DFT results

Crystal, Space group, Case, Theory, Remark, Result
amorphous In-Ga-Zn oxide (In:Ga:Zn = 2:2:1), -, "O atom (bonded to 1 In, 1 Ga and 1 Zn; to 2 In, 1 Ga and 1 Zn without the defect; 3.03 Å from the defect) at interstitial H (charge -1; as a hydroxyl; nearest metals Zn at 2.3 Å, Zn at 2.4 Å, Ga at 2.7 Å, Zn at 2.7 Å and Ga at 2.7 Å)", HSE06 on r2SCAN geometries, "such values missed their lab check; a learned potential made the glass; the structure isn't a minimum in HSE06; metals trap two of the electrons, and in HSE06 such forms are almost never as stable as charge +1", ¹⁷O quadrupolar coupling constant C_Q 4.46 MHz
HfZrO4, Pc, "F on O's site next to N on O's site, polar orthorhombic phase, Hf and Zr in alternate (001) planes, charge +2, on the O site with 2 Hf at 2.04 to 2.13 Å and 1 Zr at 2.17 Å and the O site with 2 Zr at 2.04 to 2.16 Å and 1 Hf at 2.13 Å", r²SCAN, -, Bader charge of one O atom 4.0 Å from the defect center -1.30 e; Bader charge of one O atom 4.2 Å from the defect center -1.35 e; Bader charge of one O atom 5.7 Å from the defect center -1.32 e
am-InGaZnO4, -, "O atom (bonded to 1 In and 2 Ga; to 1 In and 3 Ga without the defect; 2.16 Å from the defect) at an O vacancy holding two H (charge +2; as one H on metal and a hydroxyl; the missing O was bonded to 2 Ga and 1 Zn; nearest metals Ga at 2.0 Å, Zn at 2.1 Å, Ga at 2.5 Å, Ga at 3.1 Å and In at 3.4 Å)", LAK on r2SCAN geometries, such values missed their lab check; a learned potential made the glass, ¹⁷O quadrupolar coupling constant C_Q -3.13 MHz
exchange reaction AlH(CH3)2(g) + SiH2I2(g) → Al(CH3)2I(g) + SiH3I(g), -, -, ωB97M-V//ωB97X-D3(BJ), not checked against measurements, "enthalpy of activation at 298 K (singlet pathway, from separated reactants) -0.9 kJ mol⁻¹"
"short-circuited metal-insulator-metal stack (metal: Au(111), insulator: wurtzite Al0.67Sc0.33N(0001))", -, "tFE = 8 cation layers, ordered alloy (minority-cation zigzag chains), Au (fcc) strained to the FE, abrupt interfaces, single domain", PBEsol with a finer k-mesh on r2SCAN+rVV10 geometries, the same calculation in r2SCAN+rVV10 missed its lab check; an electrode reconstructed; includes any change in the interface's bonding, electron barrier with polarization pointing away from the electrode minus that with it pointing toward the electrode 0.65 eV
Cu (copper), Fm-3m, "(111) cleavage with Pt replacing Cu atoms at the fracture plane, Pt coverage 4.52 atoms nm⁻² or 1 per 4 primitive 1×1 cells, no net cell charge, cleavage through a 2.06 Å interlayer gap", r²SCAN, not checked against measurements, energy per unit cross-sectional area to cleave into two relaxed surfaces 3.06 J m-2
neutral Cl atom interacting with a neutral Sr atom in vacuum, -, "lowest state found, E(AB) − E(A) − E(B)", scalar-relativistic ωB97M-V, not checked against measurements, potential energy of interaction with the atoms 1.1 Å apart 87.50 eV; potential energy of interaction with the atoms 1.2 Å apart 59.50 eV; potential energy of interaction with the atoms 1.3 Å apart 40.95 eV; potential energy of interaction with the atoms 1.4 Å apart 28.21 eV; potential energy of interaction with the atoms 1.5 Å apart 18.94 eV; potential energy of interaction with the atoms 1.6 Å apart 12.07 eV
Hf(NMe2)4 adsorbed on amorphous HfO2 with 6.7 F per nm², -, "adsorbed as the whole molecule, 0.84 per square nanometre", rev-vdW-DF2//r2SCAN+rVV10, "not checked against measurements; one small patch, and a learned potential made the glass; the surface is metastable, as it has a lower form", binding energy to the surface (negative if bound) -2.30 eV
the gas-phase dissociative ionization e⁻ + SbClBr → SbBr + Cl⁺ + 2 e⁻, -, -, ωB97M-V//ωB97X-D3(BJ), not checked against measurements, 0 K thermochemical threshold energy 16.18 eV
baddeleyite (zirconium(IV) oxide), -, "nitrogen-for-oxygen substitution next to a chlorine-for-oxygen substitution, C1-symmetric defect at the 3-fold O site, q = +3", RPBE at r2SCAN's lattice, -, N–O bond length at the defect 1.389 Å
hydrogen-passivated silicon (001) 2×1 surface with one buried C atom just under the reaction site, -, "reaction SiH4(g) + H* → SiH3* + H2(g) (exchange with a surface group; the molecule's Si atom gives one of its own H atoms to the leaving group, and takes the surface's) at a surface Si atom, 2.36 nm² simulation cell", transition-state theory on ωB97M-V//r2SCAN+rVV10 with a CCSD(T) cluster correction, not checked against measurements, "log10(rate/s⁻¹) per free site from the gas at 1 Torr, 400 °C -12.4; log10(rate/s⁻¹) per free site from the gas at 1 Torr, 600 °C -8.3; log10(rate/s⁻¹) per free site from the gas at 1 Torr, 800 °C -5.7; log10(rate/s⁻¹) per free site from the gas at 1 Torr, 1000 °C -3.9; log₁₀ of the first-order rate constant for reaction from the adsorbed state, in s⁻¹, at 400 °C -5.3; log₁₀ of the first-order rate constant for reaction from the adsorbed state, in s⁻¹, at 600 °C -1.0"
S at the Σ5 [001] symmetric tilt grain boundary with (210) boundary plane in fcc Rh, -, "interstitial site, solute coverage 1.24 atoms/nm²", LAK + Landauer transport, the same calculation in r2SCAN missed its lab check on pure metals' clean boundaries; may not be converged, RA_doped − RA_clean 0.042 fΩ m²; resistance-area product 0.344 fΩ m²; average electron reflection coefficient 44.9 %; Landauer G/A 1.306 ×10¹⁵ S/m²
hydroxylated α-Al2O3(0001) surface with 15.3 bridging OH groups per nm², -, "surface O atom (bonded to H and 2 Al, and to Ru of the adsorbate; donating 2 H bonds to O; 0.1 Å above the adsorbate-free surface's top heavy atom) beside the adsorbed product of the step Ru(chd)(CO)3 → Ru(chd)(CO)2* + CO (chd = 1,3-cyclohexadiene), at a coverage of 0.73/nm²", HSE06 ΔSCF on r2SCAN+rVV10 geometries, "its lab check passed, but had no case like this; the product may have lower forms", oxygen 1s ionisation energy referred to the adsorbate-free surface's vacuum level after calibration against a single measured line 535.54 eV; O 1s BE shift from the substrate signal 1.38 eV
gaseous ZrOCl2, -, name: dichlorooxozirconium, ωB97M-V without VV10//ωB97X-D3(BJ), not checked against measurements, static electronic polarizability (αxx + αyy + αzz)/3 9.97 Å³
the gas-phase reaction Bi(OMe)3 + NH3 → Bi(NH2)(OMe)2 + MeOH, -, -, transition-state theory on r2SCAN-D4//PBE0-D3(BJ), not checked against measurements; the saddle lies below the separated products; the barrier from the reactants' complex may be much higher, "lg(k′/s⁻¹) at 200 °C and 100 Pa coreactant partial pressure, pseudo-first-order 0.0; lg(k′/s⁻¹) at 300 °C and 100 Pa coreactant partial pressure, pseudo-first-order 0.5; lg(k′/s⁻¹) at 400 °C and 100 Pa coreactant partial pressure, pseudo-first-order 0.8"
gas-phase reaction BiCl2(NCO) → BiCl2 + NCO, -, -, CCSD(T)//PBE0-D3(BJ), not checked against measurements, bond dissociation enthalpy at 298 K 285.0 kJ mol⁻¹
Cu solute at the Ru(0001)∥BLG coincidence-lattice interface, -, "most stable site, one solute atom per 0.82 nm², matched at 13:16 surface cells, rotated by 13.9°, graphene strained by -1% and -1%", r2SCAN+rVV10, "an idealized interface, with no sites tried inside the graphene", minimum Cu-Ru distance from the solute 2.57 Å; minimum Cu-C distance from the solute 2.99 Å; Q_Bader(Cu solute) 0.07 e; Hirshfeld magnetic moment of the Cu solute 0.00 μB; V_Vor(Cu solute) 14.6 Å³
reaction AlH3(N(CH3)3)* → AlH3* + N(CH3)3* on Ir(111) precovered with 11.6 Al per nm², -, periodic surface cell of 1.03 square nanometres, harmonic transition-state theory on r2SCAN+rVV10//rev-vdW-DF2, "the same calculation in rev-vdW-DF2 missed its lab check on clean surfaces' barriers; the surface itself rearranges; an adsorbed state may be short-lived; the barrier may be too high, as the path starts above the reactants' lowest state; the saddle has no imaginary mode on a rigid slab; the search may have missed a lower arrangement of the layer; may be too fast, as any rise to the separated fragments isn't counted", log10 k_fwd (s⁻¹) at 200 °C 9.6; log10 k_fwd (s⁻¹) at 300 °C 10.1; log10 k_fwd (s⁻¹) at 400 °C 10.5
gas-phase dissociative ionization e⁻ + Rh(thd)(CO) → Rh(thd)⁺ + CO + 2 e⁻, -, "thd: 2,2,6,6-tetramethyl-3,5-heptanedionato", r2SCAN-D4//ωB97X-D3(BJ), not checked against measurements, 0 K thermochemical threshold energy 9.23 eV
bare W(110) surface, -, "ordered monolayer of the phosphonic acid C6H6F9O3P (R-PO(OH)2 → RPO3H* + ½ H2, R = 1H,1H,2H,2H-perfluorohexyl)", BEEF-vdW on rev-vdW-DF2 geometries, "not checked against measurements; a small difference, which magnifies errors", ΔE_rxn per additional molecule for a coverage change from 2.36 to 2.83 nm⁻² (exothermic if negative) -2.8 eV; ΔE_rxn per additional molecule for a coverage change from 2.83 to 3.54 nm⁻² (exothermic if negative) -3.0 eV
neutral Ti atom interacting with a neutral Zr atom in vacuum, -, "lowest state found, E(AB) − E(A) − E(B)", scalar-relativistic MP2, "not checked against measurements; less sure, as one determinant describes the pair poorly; far from CCSD(T), as second order isn't enough", potential energy of interaction with the atoms 1.6 Å apart 0.885 eV; potential energy of interaction with the atoms 2 Å apart -4.328 eV
dissociative electron capture by gaseous SbHBr to give SbH + Br⁻, -, -, B2GP-PLYP-D3(BJ)//ωB97X-D3(BJ), not checked against measurements, 0 K thermochemical threshold energy -0.62 eV
the reaction C2H2* → 2 CH* on Si-terminated C54-TiSi2(111), -, -, optB88-vdW//rev-vdW-DF2, the same calculation in rev-vdW-DF2 missed its lab check, Ea from the adsorbed reactant 1.27 eV; TS energy vs. gas-phase reactant -1.16 eV
Heusler Ni2HfAl, Fm-3m, "averaged over orientations, single crystal with fully diffuse surfaces", r2SCAN + SOC + a Boltzmann size-effect model, not checked against measurements; its bulk resistivity comes from a calculation that missed its lab check, "ρ_film (5 nm, 295 K) 50.2 μΩ-cm; ρ_film (10 nm, 295 K) 44.3 μΩ-cm; ρ_film (20 nm, 295 K) 41.6 μΩ-cm; ρ_film (50 nm, 295 K) 40.1 μΩ-cm"
gas-phase reaction WF4 + NH3 → WF3(NH2) + HF, -, -, CCSD(T)//PBE0-D3(BJ), not checked against measurements; the barrier from the reactants' complex may be much higher, "apparent enthalpy barrier of the single step at 298 K, relative to infinitely separated reactants 65.7 kJ mol⁻¹"
clean (100) surface of TiN, -, "reaction [C4H7O]* + Ru(EtCp)(dmpd) → dmpd* + [C4H7O]Ru(EtCp)* (Ru(EtCp)(dmpd) = (2,4-dimethylpentadienyl)(ethylcyclopentadienyl)ruthenium) at a full inhibitor layer of butanal (bound by butanal → C4H7O* + ½ H2; 5.6 per nm²), 1.78 nm² periodic slab model", rev-vdW-DF2//r2SCAN+rVV10, "not checked against measurements; from a constrained structure, not a true saddle", ΔE‡ relative to the separated reactants 5.97 eV; activation energy Ea referenced to the adsorbed state 6.48 eV
gas-phase dissociative electron attachment e⁻ + Si(NMe2)(OH) → Si(OH) + NMe2⁻, -, -, PBE0-D3(BJ)//ωB97X-D3(BJ), not checked against measurements, 0 K thermochemical threshold energy 3.46 eV
As in place of one Si atom 2.5 Å below the Ni/Si-terminated NiSi(111) surface, -, axes b < a < c, BEEF-vdW on rescaled rev-vdW-DF2 geometries, the same calculation in rev-vdW-DF2 missed its lab check on pure metals, "reaction energy of As-for-Si substitution by AsH3 gas, with 3/2 H2(g) and solid Si as by-products -0.01 eV; impurity segregation energy, E(this site) − E(same site type 4.9 Å deep) 0.01 eV"
wurtzite gallium mononitride, P6_3mc, "nickel-for-gallium substitution, charge -1, spin 1, about C1 symmetry, nucleus: N with 3 Ga at 1.90 to 1.92 Å and 1 Ni at 2.01 Å, 2.01 Å from the atom with the most spin, the higher in isotropic coupling's size of 2 such", r2SCAN on HSE06 geometries, -, e²Qq/h (¹⁴N) -0.71 MHz; integrated spin magnetization in the atom's Voronoi volume 0.085 electrons
"wurtzite-structure GaN alloyed with Sc at 50% cation-site occupancy, Sc atoms filling entire columns along c", -, "Ga24Sc24N48 supercell, zero stress, monodomain", r2SCAN+rVV10, this method missed its lab check, "piezoelectric strain coefficient d33 28.6 pm/V; piezoelectric strain coefficient d31 -10.4 pm/V; piezoelectric strain coefficient d15 -2.6 pm/V; d33,f piezo coefficient of a clamped thin film (c-axis direction) 13.31 pm/V"
TiP-type hafnium monophosphide, -, r²SCAN geometry, PBEsol + Boltzmann transport with a constant mean free path, the same calculation in r2SCAN missed its lab check, Hall carrier concentration nH at 295 K (from the magnitude of the mean RH) 0.601 ×10²² cm⁻³; Hall mobility at 295 K divided by the mean free path in nm 3.92 cm²/Vs
amorphous indium gallium zinc oxide with an atomic ratio of In:Ga:Zn = 1:2:1, -, "O atom (bonded to 3 Ga and 1 Zn at 1.91 to 2.15 Å), quenched sample no. 4, free of defects", HSE06 on r2SCAN geometries, such values missed their lab check; a learned potential made the glass, ¹⁷O quadrupolar coupling constant C_Q -3.33 MHz